Calculated properties

Within r2SCAN+rVV10, the reaction SiH3CH3(g) → SiH2CH3* + H* (dissociative adsorption) at two neighbouring rebonded atoms at a step's foot (bare Si and bare Si) on otherwise H-terminated Si(001)-(2×1) with rebonded SB steps (4.73 nm² slab cell) is found to have a zero-point correction to the adsorption energy before reaction of 0.01 eV and a zero-point correction to the reaction energy (from the separated reactants to the product) of 0.04 eV.
Within r2SCAN+rVV10, the reaction O-H* + HfCl4 → O-HfCl3* + HCl (first ligand exchange) on hydroxylated monoclinic ZrO2(-111), with 2.3 terminal OH, 2.3 bridging OH and 2.3 H2O per nm² (periodic cell with a 1.33 nm² cross section) (remark: includes a rearrangement of the surface; other bonds change too) is found to have a zero-point correction to the adsorption energy before reaction of 0.03 eV.
Within r2SCAN+rVV10, the etch step *Hf + *OH + HF(g) → *Hf-F + H2O(g) (HF turning OH into H2O) on amorphous HfO2 with 6.7 OH per nm² (1.19 nm² cell) (remark: one patch of a glass that a learned potential made) is found to have a zero-point correction to the adsorption energy before reaction of 0.05 eV.
The etch step Cl2(g) → Cl (near the surface, with no covalent bond to it) + Cl (on its neighbour Ge), with the surface's Ge-Ge parted (the first reaction of Cl2 near the Ge-Ge back bond of (*Ge)3GeCl) on (111) surface of germanium with one Cl atop every top-layer Ge atom (lateral cell area of 1.25 nm²) was studied in r2SCAN+rVV10, where its zero-point correction to the adsorption energy before reaction equals 0.01 eV.
Within r2SCAN+rVV10, the reaction O-SiH2(NEt2)* + H2O → O-SiH2(OH)* + HNEt2 (co-reactant's ligand exchange; following O-H* + SiH2(NEt2)2 → O-SiH2(NEt2)* + HNEt2; the grafted Si is bonded to one O of the surface) on a-SiO2 surface, OH coverage 4.1 nm⁻² (1.45 nm² slab cell) (remark: one patch of a glass that a learned potential made) is found to have a zero-point correction to the adsorption energy before reaction of 0.11 eV and a zero-point correction to the reaction energy (from the separated reactants to the separated products) of 0.09 eV.
The reaction Si3H8(g) + H* → SiH3* + Si2H6(g) (exchange with a surface group; the molecule's Si atom gives one of its own H atoms to the leaving group, and takes the surface's) at a surface Si atom on H-covered Si(001)-2×1, with one C atom just under the site (2.36 nm² slab cell) was studied in r2SCAN+rVV10, where its zero-point correction to the adsorption energy before reaction equals 0.03 eV and its zero-point correction to the reaction energy (from the separated reactants to the separated products) equals 0.00 eV.
Within r2SCAN+rVV10, the etch step F2(g) → F (on a further Si) + F (on its neighbour Ge and a further Si), with the surface's Ge-Si parted (the first reaction of F2 near the Ge-Ge back bond of (*Ge)2GeF2; once the site has reacted with 1 F2) on Si0.5Ge0.5(100)-(2×1), with one F on each dimer atom (lateral cell area of 1.22 nm²) (remark: one random arrangement of the alloy) is found to have a zero-point correction to the adsorption energy before reaction of 0.02 eV and a zero-point correction to the reaction energy (from the separated reactants to the product) of 0.05 eV.
The ligand transfer O* + Hacac → O-H* + acac*, which hands acac to a top Al atom (originally bonded to 3 O) on clean amorphous Al2O3 surface (lateral cell area of 1.11 nm²) was studied in r2SCAN+rVV10 (remark: one patch of a glass that a learned potential made), where its zero-point correction to the adsorption energy before reaction equals 0.07 eV and its zero-point correction to the reaction energy (from the separated reactants to the product) equals 0.08 eV.
The etch step HBr(g) → Br (on 1 Si) + H (on 1 N) (HBr splitting its H-Br bond, starting over Si and N) on clean (0001) facet of β-Si3N4 (lateral cell area of 1.50 nm²) was studied in r2SCAN+rVV10 (remark: the surface is metastable, as it has a lower form), where its zero-point correction to the adsorption energy before reaction equals 0.07 eV and its zero-point correction to the reaction energy (from the separated reactants to the product) equals 0.18 eV.